formula, symmetry, case, functional, result
hexagonal CoMnSb, "P63/mmc, hexagonal", non-spin-polarized, r2SCAN, volume 13.4 A^3/atom
tetragonal Ta3ZrC4, "I4/mmm, tetragonal", -, r2SCAN, shear modulus 222 GPa; elastic modulus (E) 538 GPa
monoclinic BiCdP, "C2, monoclinic", -, r2SCAN+rVV10, E_form 0.02 eV atom⁻¹
Hg3AsBr3, Pnma, -, r2SCAN+rVV10, bulk modulus 25 GPa
triclinic MoZr2O6, "P-1, triclinic", -, r2SCAN+U, volume 11.4 A^3/atom
RbCr3S5, C2/m, -, r2SCAN, bulk modulus 59 GPa
Rb2K(CO3)F, C2, -, r2SCAN, E_form -2.13 eV atom⁻¹
orthorhombic GaZn2Ti3, "Cmmm, orthorhombic", -, r2SCAN, max. atomic moment 0.82 μ_B; magnetisation μ_0M 0.00 T; absolute spin polarisation at the Fermi level 0.00 %; energy by which FM order is favored over the best competing order -9 meV per magnetic atom